First-principles data

* Hg3RuO2F6 (P-3m1): r²SCAN+rVV10 magnitude of the O quadrupole coupling constant 7.10 MHz, highest O NQR frequency 2.13 MHz, principal EFG component V_zz at the F site 13.5 ×10²¹ V/m², F-site field-gradient asymmetry parameter 0.45
* Sr4LaIn5 (P4/mmm): r2SCAN Fermi-level density of states 0.48 per eV per atom
* bixbyite Ni2O3: r²SCAN+U Fermi-level density of states 0.28 per eV per atom
* Na3VOS3 (Pnma): r2SCAN Bader partial charge averaged over Na sites 0.88 e, Bader partial charge averaged over V sites 1.81 e, Bader partial charge averaged over O sites -1.07 e, Bader partial charge averaged over S sites -1.12 e
* La5CoSb2 (Pbam): r²SCAN+rVV10 lightness (L*) 73, CIELAB a* 0.00, yellowness (b*) 2, C* value in CIELAB color space 2
* Y3Ni8Ag (R3m): r2SCAN bulk modulus B_0 135 GPa
* Mg5TiIn2 (Amm2): r2SCAN principal EFG component V_zz at the Ti site -1.01 ×10²¹ V/m², Ti-site field-gradient asymmetry parameter 0.18, magnitude of the Ti quadrupole coupling constant 6.03 MHz, highest Ti NQR frequency 1.29 MHz
* MnScSe3 (C2/m): r2SCAN Bader partial charge averaged over Mn sites 1.21 e, Bader partial charge averaged over Sc sites 1.78 e, Bader partial charge averaged over Se sites -1.00 e
* NbV3W (C2/m): r2SCAN magnetic moment at the W site -0.08 μB
* RbNaPbF6 (P312): r2SCAN mean Rb Bader volume 27.8 Å³, mean Na Bader volume 8.3 Å³, mean Pb Bader volume 13.2 Å³, mean F Bader volume 18.4 Å³
* NaAgCaF4 (Imma): r2SCAN theoretical minimum direct band gap 2.97 eV
* Hf2Al3 (P4/m): r2SCAN ω_p 3.63 eV, RMS Fermi velocity 4.45 ×10⁵ m/s, ρ_0 × λ 17.7 ×10⁻¹⁶ Ω m², minimum unscreened plasma frequency 3.35 eV, maximum plasma frequency 3.77 eV, resistivity × MFP along the best axis 17.5 ×10⁻¹⁶ Ω m²
* Hf2Cu2Ga (P4/mbm): r2SCAN real part of the dielectric function at 633 nm -0.03, imaginary relative permittivity (2nk) at 633 nm 22
* Sr2Ir2In3 (C2/m): r2SCAN elastic constant C46 1.6 GPa
* HfPo (P63/mmc): r2SCAN (remark: metallic, and in good metals electrons carry most of the heat) ratio of bulk modulus to shear modulus 1.67, longitudinal acoustic velocity 3.59 km/s, shear sound velocity 2.07 km/s, mean acoustic wave velocity 2.30 km/s, T_Debye 233 K, κ_L,min 0.50 W/(m·K)
* RbKAl2Sn2 (P4mm): r2SCAN mean ε2 over 800–2500 nm (interband only, no Drude term) 3.6